{"compound": "LiScTeS4", "space_group": "Imma, No. 74", "method": "r²SCAN", "calculated smallest valence-to-conduction band separation at the same k-point [eV]": 1.55, "calculated band gap with SOC [eV]": 0.89}